{"compound": "amorphous mixed oxide of indium, gallium and zinc in the atomic proportions 4:2:3", "system": "O atom (neighbours Ga at 1.82 Å (which has 4 O), Ga at 1.93 Å (5 O), In at 2.19 Å (5 O); 3.68 Å from the defect) at interstitial H (charge -1; as H on metal; nearest metals In at 1.8 Å, In at 2.1 Å, Zn at 2.5 Å, Ga at 2.5 Å and Zn at 3.2 Å)", "method": "LAK on r2SCAN geometries", "remark": "such values missed their lab check; a learned potential made the glass; usually not the lowest form at this charge", "quadrupole coupling C_Q of ¹⁷O [MHz]": 3.68, "field-gradient asymmetry η": 0.72}
{"compound": "amorphous mixed oxide of indium, gallium and zinc in the atomic proportions 3:1:2", "system": "O atom (bonded to 2 In and 2 Zn at 2.00 to 2.26 Å), defect-free, quenched sample 4", "method": "HSE06 on r2SCAN geometries", "remark": "such values missed their lab check; a learned potential made the glass", "quadrupole coupling C_Q of ¹⁷O [MHz]": 2.62}
{"compound": "amorphous mixed oxide of indium, gallium and zinc in the atomic proportions 1:1:2", "system": "O atom (bonded to 1 In, 1 Ga and 1 Zn; 2.72 Å from the defect) at an O vacancy holding two H (charge 0; as two H on metals; the missing O was bonded to 1 In, 1 Ga and 2 Zn; nearest metals In at 1.9 Å, Zn at 2.4 Å, Zn at 2.4 Å, Ga at 2.7 Å and Zn at 3.4 Å)", "method": "LAK on r2SCAN geometries", "remark": "such values missed their lab check; a learned potential made the glass; includes a lasting rearrangement of the glass; the sign means little, as η is near 1", "quadrupole coupling C_Q of ¹⁷O [MHz]": -3.17}
{"compound": "amorphous mixed oxide of indium, gallium and zinc in the atomic proportions 1:3:6", "system": "O atom (bonded to 1 In and 3 Zn; to 1 In and 2 Zn without the defect; 2.60 Å from the defect) at an O vacancy holding one H (charge -1; as H on metal; the missing O was bonded to 1 Ga and 2 Zn; nearest metals Ga at 1.5 Å, Zn at 1.7 Å, Zn at 1.8 Å, Zn at 2.7 Å and Ga at 3.3 Å)", "method": "DFT (r2SCAN)", "remark": "such values missed their lab check; a learned potential made the glass; metals trap two of the electrons, and in HSE06 such forms are almost never as stable as charge +1", "quadrupole coupling C_Q of ¹⁷O [MHz]": 2.30, "field-gradient asymmetry η": 0.53}
{"compound": "low-density non-crystalline InGaZnO₄ (mass density 5.24 g/cm³)", "system": "O atom (bonded to 2 Ga and 1 Zn; 3.57 Å from the defect) at interstitial H (charge +1; as a hydroxyl; nearest metals Zn at 2.4 Å, Zn at 2.4 Å, In at 2.7 Å, In at 2.7 Å and In at 2.7 Å)", "method": "DFT (r2SCAN)", "remark": "such values missed their lab check; a learned potential made the glass", "quadrupole coupling C_Q of ¹⁷O [MHz]": 4.62, "field-gradient asymmetry η": 0.60}
{"compound": "amorphous mixed oxide of indium, gallium and zinc in the atomic proportions 2:1:1", "system": "O atom (bonded to 2 In and 1 Ga; 3.50 Å from the defect) at an O vacancy (charge 0; the missing O was bonded to 3 In and 1 Zn; nearest metals Zn at 1.7 Å, In at 1.8 Å, In at 2.2 Å, In at 2.6 Å and Zn at 3.5 Å)", "method": "DFT (r2SCAN)", "remark": "such values missed their lab check; a learned potential made the glass", "quadrupole coupling C_Q of ¹⁷O [MHz]": 4.65, "field-gradient asymmetry η": 0.32}
{"compound": "indium gallium oxide (amorphous, 3 In per 1 Ga)", "system": "O atom (bonded to 3 In at 2.02 to 2.08 Å), defect-free, quenched sample 1", "method": "HSE06 on r2SCAN geometries", "remark": "such values missed their lab check; a learned potential made the glass", "quadrupole coupling C_Q of ¹⁷O [MHz]": 5.68}
{"compound": "amorphous-phase In₂O₃", "system": "O atom (of a hydroxyl; neighbours In at 2.25 Å (which has 5 O), In at 2.30 Å (6 O), In at 2.35 Å (6 O); H at 0.996 Å; 1.0 Å from the defect) at interstitial H (charge +1; as a hydroxyl; nearest metals In at 2.6 Å, In at 2.6 Å, In at 2.9 Å, In at 3.0 Å and In at 3.2 Å)", "method": "LAK on r2SCAN geometries", "remark": "such values missed their lab check; a learned potential made the glass", "quadrupole coupling C_Q of ¹⁷O [MHz]": -5.08, "field-gradient asymmetry η": 0.54}
{"compound": "amorphous mixed oxide of indium, gallium and zinc in the atomic proportions 2:2:1", "system": "O atom (bonded to 2 In and 2 Ga at 1.88 to 2.54 Å), defect-free, quenched sample 8", "method": "HSE06 on r2SCAN geometries", "remark": "such values missed their lab check; a learned potential made the glass", "quadrupole coupling C_Q of ¹⁷O [MHz]": 4.34}
{"compound": "amorphous mixed oxide of indium, gallium and zinc in the atomic proportions 1:3:2", "system": "O atom (bonded to 1 In, 2 Ga and 1 Zn at 1.83 to 2.43 Å), defect-free, quenched sample 4", "method": "DFT (r2SCAN)", "remark": "such values missed their lab check; a learned potential made the glass", "quadrupole coupling C_Q of ¹⁷O [MHz]": -3.00, "field-gradient asymmetry η": 0.86}
{"compound": "amorphous mixed oxide of indium, gallium and zinc in the atomic proportions 1:4:1", "system": "O atom (bonded to 2 Ga and 2 Zn; 2.98 Å from the defect) at an O vacancy holding one H (charge +1; as H on metal; the missing O was bonded to 3 Ga; nearest metals Ga at 1.8 Å, Ga at 2.0 Å, Ga at 2.2 Å, Ga at 3.1 Å and Zn at 3.1 Å)", "method": "DFT (r2SCAN)", "remark": "such values missed their lab check; a learned potential made the glass", "quadrupole coupling C_Q of ¹⁷O [MHz]": -3.27, "field-gradient asymmetry η": 0.53}
{"compound": "amorphous In-Ga-Zn oxide (In:Ga:Zn = 3:1:1)", "system": "O atom (bonded to 1 In, 1 Ga and 1 Zn at 1.87 to 2.10 Å), defect-free, quenched sample 4", "method": "LAK on r2SCAN geometries", "remark": "such values missed their lab check; a learned potential made the glass", "quadrupole coupling C_Q of ¹⁷O [MHz]": 3.94}
{"compound": "amorphous In-Ga-Zn oxide (In:Ga:Zn = 4:1:1)", "system": "O atom (bonded to 2 In and 2 Zn at 1.97 to 2.14 Å), defect-free, quenched sample 3", "method": "HSE06 on r2SCAN geometries", "remark": "such values missed their lab check; a learned potential made the glass", "quadrupole coupling C_Q of ¹⁷O [MHz]": -1.39}
{"compound": "amorphous In-Ga oxide (In:Ga = 1:1)", "system": "O atom (bonded to 3 In and 1 Ga; 2.73 Å from the defect) at an O vacancy (charge 0; the missing O was bonded to 1 In and 2 Ga; nearest metals Ga at 1.4 Å, Ga at 1.6 Å, In at 2.6 Å, In at 3.8 Å and In at 3.9 Å)", "method": "LAK on r2SCAN geometries", "remark": "such values missed their lab check; a learned potential made the glass", "quadrupole coupling C_Q of ¹⁷O [MHz]": 1.46}
{"compound": "amorphous mixed oxide of indium, gallium and zinc in the atomic proportions 10:1:1", "system": "O atom (bonded to 3 In at 2.05 to 2.09 Å), defect-free, quenched sample 2", "method": "LAK on r2SCAN geometries", "remark": "such values missed their lab check; a learned potential made the glass", "quadrupole coupling C_Q of ¹⁷O [MHz]": 4.60}
{"compound": "indium zinc oxide (amorphous, 1 In per 2 Zn)", "system": "O atom (bonded to 1 In and 3 Zn; 2.84 Å from the defect) at an O vacancy (charge 0; the missing O was bonded to 1 In and 3 Zn; nearest metals In at 1.9 Å, Zn at 2.0 Å, Zn at 2.5 Å, Zn at 2.6 Å and Zn at 3.3 Å)", "method": "DFT (r2SCAN)", "remark": "such values missed their lab check; a learned potential made the glass; the structure isn't a minimum in HSE06; includes a lasting rearrangement of the glass", "quadrupole coupling C_Q of ¹⁷O [MHz]": 1.27, "field-gradient asymmetry η": 0.69}
{"compound": "amorphous mixed oxide of indium, gallium and zinc in the atomic proportions 5:1:6", "system": "O atom (bonded to 3 In and 1 Zn; 2.63 Å from the defect) at an O vacancy holding one H (charge -1; as H on metal; the missing O was bonded to 1 In, 1 Ga and 2 Zn; nearest metals Zn at 1.9 Å, Ga at 1.9 Å, In at 2.2 Å, Zn at 2.3 Å and Zn at 3.4 Å)", "method": "DFT (r2SCAN)", "remark": "such values missed their lab check; a learned potential made the glass; it may ionize in a larger cell; metals trap two of the electrons, and in HSE06 such forms are almost never as stable as charge +1", "quadrupole coupling C_Q of ¹⁷O [MHz]": 2.60, "field-gradient asymmetry η": 0.52}
{"compound": "amorphous mixed oxide of indium, gallium and zinc in the atomic proportions 1:2:1", "system": "O atom (bonded to 1 In and 2 Ga; 2.04 Å from the defect) at interstitial H (charge +1; as a hydroxyl; nearest metals Ga at 2.5 Å, In at 2.7 Å, Zn at 2.7 Å, In at 2.9 Å and Ga at 2.9 Å)", "method": "LAK on r2SCAN geometries", "remark": "such values missed their lab check; a learned potential made the glass", "quadrupole coupling C_Q of ¹⁷O [MHz]": 3.28}
{"compound": "gallium zinc oxide (amorphous, 2 Ga per 1 Zn)", "system": "O atom (bonded to 2 Ga and 1 Zn; 2.73 Å from the defect) at interstitial H (charge -1; as a hydroxyl; nearest metals Ga at 2.4 Å, Zn at 2.4 Å, Ga at 2.7 Å, Ga at 2.9 Å and Ga at 2.9 Å)", "method": "LAK on r2SCAN geometries", "remark": "such values missed their lab check; a learned potential made the glass; metals trap two of the electrons, and in HSE06 such forms are almost never as stable as charge +1; includes a lasting rearrangement of the glass", "quadrupole coupling C_Q of ¹⁷O [MHz]": 4.85}
{"compound": "indium zinc oxide (amorphous, 1 In per 1 Zn)", "system": "O atom (bonded to 3 In and 1 Zn; 3.01 Å from the defect) at an O vacancy (charge 0; the missing O was bonded to 3 In and 1 Zn; nearest metals Zn at 1.9 Å, In at 2.1 Å, In at 2.2 Å, In at 2.7 Å and Zn at 3.3 Å)", "method": "HSE06 on r2SCAN geometries", "remark": "such values missed their lab check; a learned potential made the glass; the structure isn't a minimum in HSE06; it may ionize in a larger cell", "quadrupole coupling C_Q of ¹⁷O [MHz]": 2.16}
{"compound": "amorphous In-Zn oxide (In:Zn = 1:5)", "system": "O atom (bonded to 1 In and 3 Zn; 3.45 Å from the defect) at interstitial H (charge +1; as a hydroxyl; nearest metals Zn at 2.4 Å, Zn at 2.5 Å, Zn at 2.6 Å, Zn at 2.6 Å and Zn at 2.7 Å)", "method": "HSE06 on r2SCAN geometries", "remark": "such values missed their lab check; a learned potential made the glass; includes a lasting rearrangement of the glass", "quadrupole coupling C_Q of ¹⁷O [MHz]": 2.17}
{"compound": "indium gallium oxide (amorphous, 1 In per 5 Ga)", "system": "O atom (bonded to 1 In and 2 Ga; 2.30 Å from the defect) at an O vacancy (charge 0; the missing O was bonded to 1 In and 3 Ga; nearest metals Ga at 1.3 Å, In at 2.2 Å, Ga at 2.4 Å, Ga at 3.0 Å and In at 3.5 Å)", "method": "LAK on r2SCAN geometries", "remark": "such values missed their lab check; a learned potential made the glass", "quadrupole coupling C_Q of ¹⁷O [MHz]": 4.49}
{"compound": "amorphous In-Ga-Zn oxide (In:Ga:Zn = 2:3:1)", "system": "O atom (bonded to 1 In and 2 Ga; 2.75 Å from the defect) at an O vacancy holding two H (charge 0; as two H on metals; the missing O was bonded to 2 In, 1 Ga and 1 Zn; nearest metals In at 1.8 Å, Ga at 2.1 Å, Zn at 2.4 Å, In at 2.4 Å and In at 3.4 Å)", "method": "HSE06 on r2SCAN geometries", "remark": "such values missed their lab check; a learned potential made the glass", "quadrupole coupling C_Q of ¹⁷O [MHz]": 5.09}
{"compound": "amorphous mixed oxide of indium, gallium and zinc in the atomic proportions 2:1:2", "system": "O atom (bonded to 3 In and 1 Zn; 2.80 Å from the defect) at interstitial H (charge -1; as a hydroxyl; nearest metals Zn at 2.6 Å, In at 2.7 Å, In at 2.7 Å, In at 2.8 Å and Zn at 3.0 Å)", "method": "LAK on r2SCAN geometries", "remark": "such values missed their lab check; a learned potential made the glass; metals trap two of the electrons, and in HSE06 such forms are almost never as stable as charge +1; includes a lasting rearrangement of the glass", "quadrupole coupling C_Q of ¹⁷O [MHz]": 2.64}